First-principles data

According to r2SCAN+rVV10 and r2SCAN, AuAsS (Pca2₁) has an elastic constant (C11) of 36.4 GPa, an elastic constant (C12) of 23.2 GPa, an elastic constant (C13) of 31.2 GPa, an elastic constant (C22) of 179 GPa, an elastic constant (C23) of 26.4 GPa and an elastic constant (C33) of 145 GPa.
At the r2SCAN+rVV10 level, RbBaPS4 (Pnma) (remark: without LO-TO splitting) shows a highest zone-center phonon frequency of 584 cm⁻¹.
According to DFT-r2SCAN, Sc3Ni4Si4 (Immm) has a plasma energy of 2.8 eV, a root mean square Fermi speed of 0.32 ×10⁶ m/s, a states of both spins at Fermi level of 0.41 per eV per atom, an electron phonon coupling lambda of 0.26, a transport electron phonon coupling of 0.25 and a phonon energy below which half of the transport coupling lies of 23 meV.
At the DFT-r2SCAN level, BaPr₂ZnS₅ (I4/mcm) shows a nearest neighbours (Zn–S) of 2.29 Å, a nearest neighbours (Pr–S) of 2.82 Å and a nearest neighbours (Ba–S) of 3.41 Å.
At the r2SCAN + spin-orbit coupling level, holes in MoSeS (P-3m1) (remark: The undoped crystal's own electrons and holes change the coefficient by 10 μV/K or more up to 10¹⁹ per cm³ at 900 K, and the second set's often at heavier doping and lower temperature too. Those values hang on the gap, and on giving electrons and holes the same relaxation time. r2SCAN usually makes a gap too narrow. HSE06 gives these bands a gap of 1.29 eV) shows a Seebeck coefficient at 900 K (doping 1e+18 per cm³) of 103 μV/K, a Seebeck coefficient at 900 K (doping 1e+19 per cm³) of 398 μV/K, a Seebeck coefficient at 900 K (doping 1e+20 per cm³) of 228 μV/K and a Seebeck coefficient at 900 K (doping 1e+21 per cm³) of 62 μV/K.
According to HSE06 + spin-orbit coupling, CaRu2P2 (I4/mmm) has a undoped carriers of each sign (300 K) of 4.9e+21 per cm³, a undoped carriers of each sign (600 K) of 4.9e+21 per cm³ and a undoped carriers of each sign (900 K) of 4.9e+21 per cm³.
According to r2SCAN + spin-orbit coupling, electrons in the conduction band of Sc₂O₂Se (P6₃/mmc) has a Seebeck coefficient at 600 K (doping 1e+18 per cm³) of -616 μV/K, a Seebeck coefficient at 600 K (doping 1e+19 per cm³) of -418 μV/K, a Seebeck coefficient at 600 K (doping 1e+20 per cm³) of -226 μV/K and a Seebeck coefficient at 600 K (doping 1e+21 per cm³) of -76 μV/K.
At the DFT-r2SCAN level, Tm2Sn2O7 (Fd-3m) (at 300 K) shows a frequency below which heat is carried (50%) of 48 cm-1 and a frequency below which heat is carried (90%) of 256 cm-1.